{"formula": "α-quartz SiO2(0001) with 9.7 geminal silanols per nm²", "case": "ordered monolayer of the aminosilane C15H36N2Si (O-H* + R-SiMe2(NMe2) → O-SiMe2R* + HNMe2, R = 11-aminoundecyl), 2.44 molecules per nm², 2 per cell", "xc": "r²SCAN+rVV10 on rev-vdW-DF2 geometries", "remark": "not checked against measurements", "reaction energy per molecule (from the uncoated surface and the gas, negative if favourable) [eV]": -1.23}
{"formula": "the reaction MoO2(acac)2* → MoO(acac)2* + O* on Mo(111)", "case": "acac: acetylacetonate", "xc": "harmonic transition-state theory on r²SCAN+rVV10//rev-vdW-DF2", "remark": "the same calculation in rev-vdW-DF2 missed its lab check on barriers; only an estimate, as no saddle converged", "log10 of the forward rate constant in s⁻¹ (200 °C)": 7.4, "log10 of the forward rate constant in s⁻¹ (300 °C)": 8.4, "log10 of the forward rate constant in s⁻¹ (400 °C)": 9.2, "log10 of the backward rate constant in s⁻¹ (300 °C, per site at unit coverages)": 0.5, "log10 of the reaction probability per collision from the gas (300 °C)": 0.0}
{"formula": "h-BN-like Al0.75Sc0.25N with 6.25% Si and 2.08% compensating vacancies on the cation sublattice, constrained to be planar", "case": "clamped to the wurtzite phase's (0001) plane at -3% biaxial strain, one quasi-random Al32Sc12Si3N48 cell", "xc": "r²SCAN+rVV10", "mean Bader charge of Al [e]": 2.51, "mean Bader charge of Sc [e]": 1.85, "mean Bader charge of Si [e]": 3.16, "mean Bader charge of N [e]": -2.33}
{"formula": "amorphous phase of In-Ga-Zn-O with 4:1:1 cation stoichiometry", "case": "In atom (neighbours O at 2.07, 2.13, 2.17, 2.18, 2.33 and 2.45 Å; nearest metal Ga at 3.00 Å; 3.94 Å from the defect) at interstitial H (charge +1; as a hydroxyl; nearest metals Ga at 2.3 Å, Ga at 2.6 Å, In at 2.7 Å, Zn at 3.2 Å and In at 3.2 Å)", "xc": "HSE06 ΔSCF on r²SCAN geometries", "remark": "not checked against measurements; a learned potential made the glass; without the cell's charged background, about 0.2 eV higher per unit of positive charge", "core-level In 3d binding-energy shift (relative to its element's mean in the defect-free film) [eV]": 0.27}
{"formula": "bulk SnF4", "sg": "I4/mmm", "case": "etch reaction SnF4(s) + 3 H(Me2amd)(g) → SnF(Me2amd)3(g) + 3 HF(g) (Me2amd = N,N'-dimethylacetamidinate)", "xc": "r²SCAN+rVV10", "overall reaction energy per atom removed [eV]": 2.09}
{"formula": "HCOOH* → HCO* + OH* step on acac-precovered Ir(111) (3.1 acac nm⁻²)", "case": "1.61 nm² cell, acac: acetylacetonate", "xc": "rev-vdW-DF2", "remark": "the layer has a lower arrangement that the search missed; counts from the reactant's rearranged layer; the top may be too high, as its layer is in a higher form than the reactant's; the search may have missed a lower arrangement of the layer", "C-O distance in the transition state (breaking bond) [Å]": 1.85, "magnitude of the transition state's imaginary frequency (rigid slab) [cm-1]": 252, "net Bader charge on the adsorbate in the transition state [e]": -0.68, "zero-point correction to the forward barrier [eV]": -0.04}
{"formula": "amorphous gallium-zinc oxide (1:5 Ga:Zn)", "case": "O atom (bonded to 4 Zn; 3.21 Å from the defect) at an O vacancy holding one H (charge -1; as H on metal; the missing O was bonded to 2 Ga and 1 Zn; nearest metals Ga at 1.6 Å, Zn at 2.0 Å, Ga at 2.9 Å, Zn at 3.0 Å and Zn at 3.3 Å)", "xc": "r²SCAN", "remark": "such values missed their lab check; a learned potential made the glass; metals trap two of the electrons, and in HSE06 such forms are almost never as stable as charge +1", "quadrupole coupling C_Q of ¹⁷O [MHz]": -2.39, "field-gradient asymmetry η": 0.51}
{"formula": "interstitial Fe atom close to the interface between SiO2 and Si(001) (model no. 2)", "case": "1.5 Å into the Si from interface 1, bonded to 4 O at charge +2, bonded to 6 Si at charge -2", "xc": "TASK", "remark": "one site in one model; one charge is only metastable; includes a wider rearrangement of the stack; the defect moves or rebonds away from this site", "transition level above valence band of Si (0/-1) [eV]": 1.39}
{"formula": "c-elemental silicon", "case": "substitutional Zn paired with C in an interstitial position, net spin 1 μB at charge +1 and 0 μB at charge 0", "xc": "HISS", "remark": "it has rearranged away from the named sites; the same atoms are lower as another defect; such values missed their lab check", "relaxation energy (charge +1, from the geometry of charge 0) [eV]": 0.29, "Huang Rhys factor (charge +1, from the geometry of charge 0)": 24, "effective phonon energy (charge +1, along the +1/0 configuration coordinate) [meV]": 12, "relaxation energy (charge 0, from the geometry of charge +1) [eV]": 0.32, "Huang Rhys factor (charge 0, from the geometry of charge +1)": 27, "effective phonon energy (charge 0, along the +1/0 configuration coordinate) [meV]": 12}
{"formula": "HfO2 on In2O3 (both amorphous)", "case": "O atom (bonded to 3 In at 2.08 to 2.19 Å; 3.0 Å from the defect's centre; 3.1 Å into the amorphous In2O3 from the interface) at an In vacancy with added 3 H (charge +2; 3.5 Å into the amorphous In2O3 from the interface) in a stack", "xc": "PBEsol ΔSCF on HSE06 geometries", "remark": "atoms' shifts narrowly missed their lab check; one small model of the interface; includes a wider rearrangement of the stack", "core-level O 1s binding-energy shift (relative to the mean line inside the amorphous In2O3 without the defect) [eV]": -0.50, "initial-state part of the O 1s shift (relative to the mean line inside the amorphous In2O3 without the defect) [eV]": -0.43, "final-state (screening) part of the O 1s shift (relative to the mean line inside the amorphous In2O3 without the defect) [eV]": -0.07}
{"formula": "SiMe3Cl adsorbed on bare tetragonal SrTiO3(001), TiO2-ended", "case": "coverage 0.83 per nm², intact", "xc": "r²SCAN+rVV10", "remark": "the real surface's reconstruction is left out; at best metastable, as a reacted form is lower in r2SCAN+rVV10", "shortest bond from adsorbate Cl to surface Ti [Å]": 2.70, "largest change in Si-Cl bond length on adsorption [Å]": 0.042, "largest change in Si-C bond length on adsorption [Å]": -0.014}
{"formula": "amorphous In-Ga-Zn oxide (In:Ga:Zn = 3:1:2)", "case": "O atom (bonded to 1 In, 1 Ga and 1 Zn; 2.18 Å from the defect) at interstitial H (charge +1; as a hydroxyl; nearest metals Zn at 2.3 Å, Zn at 2.5 Å, Zn at 2.8 Å, Ga at 3.1 Å and Zn at 3.1 Å)", "xc": "LAK on r²SCAN geometries", "remark": "such values missed their lab check; a learned potential made the glass", "quadrupole coupling C_Q of ¹⁷O [MHz]": 4.00}